First-principles data

| Crystal | System | Functional | Remark | Calculated band gap [eV] | experimental value |
|---|---|---|---|---|---|
| antimonselite (antimony(III) selenide) | biaxial ε∥ = -1.5%, (100) plane | HSE06@PBE | doubtful: the k-points may have missed a band edge, or a crossing of bands | 1.30 | unstrained Sb2Se3 (Pnma): band gap 1.2 eV (300 K) |